compound	symmetry	method	remark	formation energy [eV/atom]	measured
Al2CTi6	#225	r²SCAN+D3(BJ)	-	-0.48	-
GaNbO4	I-4	HSE06	doubtful: it includes the strain energy of another functional's geometry	-2.45	-
As2CoHfSr	#119	HSE06	-	-0.92	-
Al4NP3	#38	r²SCAN	-	-0.74	-
AuBiKRb	#40	HSE06	-	-0.47	-
Al2Mo3V6Zn	#71	HSE06	-	-0.10	-
AgAl4CuIr2	#99	PBEsol	-	-0.52	-
CdO2Sr2Te2Zn	#8	HSE06	doubtful: it includes the strain energy of another functional's geometry	-1.66	-
AlGa2InP4	#8	PET-OMAD-S (machine-learned potential)	-	-0.23	-
NbS2	#194	SevenNet-0 (machine-learned potential)	doubtful: it includes the strain energy of another functional's geometry	-0.99	NbS2 (phase not stated): formation enthalpy = -356 kJ/mol (298.15 K)
BaC2O6Sr	#11	MACE-MPA-0+D3(BJ) (machine-learned potential)	-	-2.49	-
BaNi2Pt3	#191	MACE-MPA-0 (machine-learned potential)	-	-0.39	-
La2Ni2Y	#65	HSE06	-	-0.25	-
B2BeC2	#58	PBEsol	-	0.02	-
Be4CdTe5	#119	r²SCAN	-	-0.45	-
AgAs2Ca2Cu	#187	r²SCAN	-	-0.88	-
Fe5Sn	Cmmm	HSE06	-	0.01	-
K4Sb2Zn	#166	PET-OMAD-S+D3(BJ) (machine-learned potential)	-	-0.38	-
AsCuPd	#129	LDA	-	-0.14	-
AlMo2Rh	#65	MS-PBEl	-	-0.19	-
As2BaRh	#166	N12	-	-0.74	-
AlNiZr2	#25	PBEsol	-	-0.32	-
AgCu3Ni2	#191	PBEsol	-	0.22	-
Si4Ta4TiZr3	#107	r²SCAN	-	-0.70	-